compound & symmetry & system & functional & remark & result \\
\hline
TbScGe & I4/mmm, #139 & - & DFT-r2SCAN & - & heat of formation -0.84 eV per atom \\
CaMgIn & P4/nmm & (100) surface, 13.3 Å film & DFT-PBEsol & - & surface formation energy 0.80 J m⁻² \\
Ga$_{3}$AlP$_{3}$As & Pm, #6 & - & DFT-r2SCAN & - & cell volume per atom 20.9 Å3/atom \\
SrTiO$_{3}$ & R$\bar{3}$, #148 & (11$\bar{2}$0) surface, 8.0 Å thick film & DFT-r2SCAN & - & surface formation energy 0.69 J m⁻² \\
C54 TiSi2 & Fddd & - & DFT-r2SCAN & - & electronic DOS in a window of about ±0.4 eV centered on the Fermi energy 0.345 states/eV per atom \\
GaSiO3 & P-31m & (11-20) surface, 9.4 Å film & DFT-r2SCAN & - & calculated E$_{g}$^dir 3.929 eV \\
Sr$_{3}$CaRu$_{2}$O$_{9}$ & P2$_{1}$/c, #14 & barium-for-strontium substitution (Ba$_\text{Sr}$) (site 3 of 3), 1-in-12 replacement & DFT-r2SCAN & not the ground state & total spin moment m$_{s}$ of the cell 24 μB; largest on-site spin moment 1.698 μB \\
Ga$_{7}$Te$_{10}$ & R32, #155 & - & GLLB-SC & - & calculated largest spacing between adjacent energy levels near the Fermi level 1.739 eV; calculated energy gap between occupied and unoccupied states 1.739 eV \\
Tl2HgBr4 & C2/m & (001) surface, 7.7 Å film & HSEsol & - & calculated band gap 3.43 eV \\
InSnSe3 & P-1 & - & DFT (LDA) & - & electronic DOS in a window of about ±0.2 eV centered on the Fermi energy 0.264 states/eV per atom \\
RbAgO2 & Cmcm & (100) surface, 11.6 Å film & DFT-PBEsol & - & IP 3.96 eV \\
PbSnZn2KRb3 & Pm & - & DFT-r2SCAN & - & heat of formation -0.22 eV per atom \\